First-principles data

Task: estimate the r2SCAN result for HfSnSi2CGe3 (Cm).
Answer: atomic volume 20.1 Å^3/atom

Q: What does HSE06+D3 give for trigonal selenium (P3<sub>1</sub>21) (biaxially strained by -1.5% in the (10-10) plane)?
A: The lowest zone-center optical phonon frequency (negative if imaginary) is 87.85 1/cm.

Task: estimate the PBEsol result for CrCuTe4 (P2/m).
Answer: lowest zone-center optical phonon frequency (negative if imaginary) 52.90 1/cm

Q: What does HISS give for tin monosulfide (P6<sub>3</sub>mc) (same cell size and shape as SnSe)?
A: The calculated minimum direct band gap is 1.160 eV.
In the lab, unstrained SnS (orthorhombic, Pnma) shows a smallest direct gap of 1.3 eV (approximate).

Task: estimate the optB88-vdW result for cadmium mercury zinc sulfide (CdHgZn<sub>5</sub>S<sub>7</sub>) (R3m) (remark: doubtful: it includes the strain energy of another functional's geometry).
Answer: E<sub>f</sub> -0.81 eV atom⁻¹

Task: estimate the DD-RSH-CAM result for AlB3N4 (P-43m).
Answer: calculated minimum direct band gap 5.826 eV

Task: estimate the PBEsol result for Ti<sub>4</sub>C<sub>2</sub>SnP (P-6m2).
Answer: room-temperature resistivity 17.1 μΩ-cm

Task: estimate the SevenNet-0 (machine-learned potential) result for Mg<sub>2</sub>TeO<sub>5</sub> (Cmcm) (remark: without LO-TO splitting).
Answer: highest optical phonon frequency at Γ 813 1/cm

Task: estimate the LDA result for vanadium telluride (V<sub>3</sub>Te<sub>2</sub>) (I4/mmm).
Answer: E<sub>f</sub> -0.19 eV atom⁻¹

Q: What does PBEsol give for sodium lanthanum yttrium telluride (Na<sub>2</sub>LaYTe<sub>4</sub>) (P2/m)?
A: The ω<sub>max</sub>(Γ) of the simulation cell is 176.3 1/cm.

Q: What does rVV10 give for Cu<sub>2</sub>TeI<sub>3</sub>Br<sub>3</sub> (P1)?
A: The atomic volume is 32.2 Å^3/atom.

Q: What does HSEsol+SOC give for the Sc-Rh-Ga-Al compound ScRhGaAl<sub>4</sub> (P4/mmm)?
A: The atomic volume is 16.4 Å^3/atom.

Task: estimate the PBEsol result for MgHgSeTe (Cm).
Answer: E<sub>f</sub> -0.57 eV atom⁻¹

Task: estimate the HISS result for nickel tungsten boride (NiW<sub>3</sub>B<sub>4</sub>) (Cm) (applied [100]–[010] shear of +1.8%).
Answer: calculated bandgap 0.00 eV

Task: estimate the HSE06 result for WTaS3Se (P3m1).
Answer: density of states within about 0.2 eV of the Fermi energy 0.363 states/eV per atom

Q: What does WC give for KNa2VSe4 (I-42m)?
A: The E<sub>f</sub> is -0.90 eV atom⁻¹.